Computed values

Within PBE0-D3(BJ)//ωB97X-D3(BJ), the gas-phase dissociative ionization e⁻ + Ta(NMe2)4 → Ta(NMe2)3 + NMe2⁺ + 2 e⁻ (remark: not checked against measurements; a ground state's spin is unsure; the ion is taken intact, though it has a lower isomer) is found to have a thermochemical onset at 0 K of 12.28 eV.
Within ωB97M-V//ωB97X-D3(BJ), formation of the O⁺ fragment ion from gaseous MnO(OH)⁺ by neutral loss of Mn(OH) (remark: not checked against measurements; spin-contaminated) is found to have a reaction energy for dissociation at 0 K of 8.46 eV.
Within HISS, Rh at the Zn position in wurtzite OZn (space group P63mc, #186) (spin-polarized, total moment 1 μB at charge state +2 and 2 μB at charge state +1) (remark: such values missed their lab check) is found to have an E_rel (q = +2, from the q = +1 geometry) of 1.07 eV, a Huang–Rhys factor S for relaxation in charge state +2 from the geometry of charge state +1 of 26, an effective phonon frequency ħΩ for charge state +2 in the +2/+1 configuration coordinate diagram of 37 meV, an E_rel (q = +1, from the q = +2 geometry) of 1.20 eV, a Huang–Rhys factor S for relaxation in charge state +1 from the geometry of charge state +2 of 30 and an effective phonon frequency ħΩ for charge state +1 in the +2/+1 configuration coordinate diagram of 37 meV.
Within optB86b-vdW, bilayer α-In2Se3 (tetrahedral sides facing each other) sliding from AcBbA BcCaB to AcBbA CaAbC stacking (ε_biaxial = +2%, registry given bottom first, anions in caps) (remark: not checked against measurements; a layer's own planes slip at some shifts, so it may keep its form only by symmetry; sensitive to the choice of valence shells; a change to the β form may be easier than sliding) is found to have an E_barrier for interlayer sliding of 24.16 meV per unit cell and an interlayer sliding barrier per unit area of 1.637 meV/Å².
interstitial H in amorphous InGaZnO4 of low density (5.53 g/cm³) (168-atom sample no. 1, Fermi level at the conduction band minimum, against ½H2) was studied in r2SCAN (remark: a learned potential made the glass; not checked against measurements), where its formation energy E^f[X^q] of the lowest-energy site, q = +1 equals -0.99 eV and its defect formation energy at the lowest-energy site (q = -1, only the hydride counted for q = -1) equals 0.86 eV.
Within r2SCAN-D4//ωB97X-D3(BJ), the reaction GaBr2I(g) + e⁻ → GaBr2⁻(g) + I(g) (remark: not checked against measurements) is found to have a thermochemical onset at 0 K of -0.19 eV.
the reaction RuCp2(g) + 5 H2(g) → Ru(s) + 5 C2H4(g) was studied in ωB97M-V with measured sublimation enthalpies (remark: this method missed its lab check), where its ΔH_298K for the reaction equals -0.01 eV.
Within scalar-relativistic r2SCAN, the Zn–Ir pair (neutral atoms, isolated) (lowest state found, head-on (180° c.m. scattering), c.m. energies) (remark: not checked against measurements) is found to have a distance of closest approach at 300 eV of 0.881 Å, a distance of closest approach at 1000 eV of 0.660 Å and a distance of closest approach at 3000 eV of 0.4872 Å.
The complex formed by P at the Si position and F at the O position in low quartz (O2Si) (charge 0, atom: F with 1 Si at 1.58 Å, part of the defect) was studied in r2SCAN, where its net Bader charge on F in the ground state equals -0.84 e.
Within r2SCAN ΔSCF on r2SCAN+rVV10 geometries, an O atom (in C13H17HfO; bonded to C and Hf, and to Hf of the surface) of the adsorbed product of the step O-H* + Hf(MeCp)2Me(OMe) → O-Hf(MeCp)2(OMe)* + CH4 on hydroxyl-covered monoclinic HfO2(-111) with OH densities of 2.3 nm⁻² (terminal) and 2.3 nm⁻² (bridging) (adsorbed at a surface density of 0.76 × 10¹⁴ per cm²) (remark: not checked against measurements; the product may have lower forms) is found to have a core-level O 1s binding-energy shift (relative to O bonded to C and Hf in gaseous Hf(MeCp)2Me(OMe)) of 0.45 eV, an initial-state part of the O 1s shift (relative to O bonded to C and Hf in gaseous Hf(MeCp)2Me(OMe)) of 1.50 eV and a final-state (screening) part of the O 1s shift (relative to O bonded to C and Hf in gaseous Hf(MeCp)2Me(OMe)) of -1.05 eV.
A neutral C atom on N's site in clean In-adatom InN(0001)-(2×2) surface (cell cross-section 1.30 nm² parallel to the surface) was studied in rev-vdW-DF2//r2SCAN+rVV10 (remark: r2SCAN+rVV10 missed its lab check; its electronic state is in doubt; the polar slab has an unscreened field), where its ΔE_seg(L6→L2), negative for favourable segregation equals -0.65 eV and its E_seg, 6th → 4th layer (negative if favorable) equals -0.20 eV.
Sb substituting for Si at the Σ9 (221)[1-10] symmetric tilt grain boundary in fluorite CoSi2 (1.27 nm² per solute atom) was studied in RPBE (remark: not checked against measurements), where its E_seg,min (from a substitutional site in bulk CoSi2, negative if bound) equals -0.60 eV.
gaseous CoOBr2 (name: dibromooxocobalt) was studied in ωB97M-V//ωB97X-D3(BJ) (remark: the doublet is spin-contaminated, so the true gap may differ much), where its doublet–quartet electronic energy gap (ED − EQ) equals 0.42 eV.
A Ta substitutional in diamond cubic Si was studied in G₀W₀@r2SCAN + r2SCAN relaxation energies (remark: spin-orbit coupling matters here, and is left out; less sure for a partly filled d or f shell; not converged with the cell's size; not checked against measurements), where its (+/0) thermodynamic transition level above the valence band edge equals 0.41 eV. In experiments on Si (Fd-3m), the defect level above the valence band is 0.58 eV (for Ta, donor).
Within PBEsol, the anatase polymorph of TiO2 with 1 Be and 2 Ta incorporated substitutionally at Ti sites for every 8 formula units (lowest-energy arrangement identified, zero stress, space group P1, ideal anatase setting with a ≤ b, monodomain, clamped (constant-strain) response at 0 K) (remark: the same calculation in r2SCAN+rVV10 missed its lab check; the cell is polar, so this may be a frozen ferroelectric's response) is found to have an isotropic average of the static dielectric tensor of 41.3, a static dielectric constant along a of 47.6, a static permittivity in the b direction of 55.0 and a static dielectric constant along c of 21.4.
the reaction BO* → B* + O* on Mo(111) was studied in RPBE//rev-vdW-DF2 (remark: not checked against measurements), where its reaction energy at infinite separation of the adsorbed species equals 0.42 eV.
Within ωB97X-D3(BJ), the gas-phase oxidative addition Ru(PhEt) + H2O → RuH(PhEt)(OH) (PhEt: ethylbenzene) is found to have a d(O–H) of the broken bond in the product of 2.48 Å, an O–H Mayer bond order in the product (broken bond) of 0.02, a length of the new ruthenium–oxygen bond in the reaction product of 1.92 Å, a Mayer's bond order for the new ruthenium-oxygen bond in the reaction product of 0.91, a length of the new ruthenium–hydrogen bond in the reaction product of 1.61 Å and a Mayer's bond order for the new ruthenium-hydrogen bond in the reaction product of 0.93.
an extra Zn atom in phosphosilicate glass with one P to eight Si (EF = (E_VBM + E_CBM)/2) was studied in PBEsol on r2SCAN geometries (remark: not checked against measurements; the glass is a bond-switching model; no lower charge was tried), where its thermodynamically stable charge state equals 0.00 e.
Within r2SCAN+rVV10, an F atom (bonded to Sn; accepting 2 H bonds from O; one of 2 alike) of intact adsorbed SnF4 on hydroxyl-terminated α-Al2O3(0001) at a bridging OH coverage of 15.3 nm⁻² (adsorbed at a surface density of 0.73 × 10¹⁴ per cm²) (remark: at best metastable, as a reacted form is lower; a bond of the surface opens) is found to have a d(F–Sn) of 1.98 Å, a closest H···acceptor contact distance in hydrogen bonds received from O–H groups of 1.63 Å and a vertical offset Δz from the highest non-H atom of the pre-adsorption surface of 2.2 Å.
gaseous RuI3 was studied in PBE0-D3(BJ), where its smallest Ru-I interatomic distance, central atom to ligand equals 2.486 Å, its longest ruthenium-iodine distance from centre to ligand equals 2.523 Å, its IAO charge on the central Ru equals 0.58 e and its central-atom Ru charge from Bader charge analysis equals 0.64 e.
Within RPBE//rev-vdW-DF2, atomic O adsorbed on Rh(111) precovered with 1.9 (EtCp) per nm² (1.57 nm² cell) (remark: the same calculation in rev-vdW-DF2 missed its lab check on clean surfaces) is found to have a reaction energy of formation from gaseous H2O and gaseous H2 of 0.48 eV.
Within rev-vdW-DF2, the reaction Pt(acac)2* → Pt(acac)* + acac* on Si-terminated PtSi(011) (axes b < a < c) (acac: acetylacetonate) (remark: this method missed its lab check; DFT didn't follow the whole path) is found to have a forward activation barrier from the adsorbed reactant of 0.20 eV and a saddle-point energy with respect to the gaseous reactant of -1.91 eV.
Within rev-vdW-DF2, Pt-doped Ir(100) (one substitutional dopant, site 3.8 Å below the surface) (remark: the real surface reconstructs, unlike this one) is found to have a vertical position of Pt above the clean surface's outermost atoms of -3.76 Å, an off-center displacement of Pt of 0.01 Å, a r(Pt–nearest Ir) of 2.75 Å, a net charge on platinum (Bader partitioning) of -0.16 e and a maximum relaxation distance of any host atom of 0.02 Å.
Within B2GP-PLYP-D3(BJ)//ωB97X-D3(BJ), the gas-phase ion-pair formation e⁻ + MnCl3 → MnCl2⁺ + Cl⁻ + e⁻ (remark: not checked against measurements; spin-contaminated) is found to have a thermochemical onset at 0 K of 8.94 eV.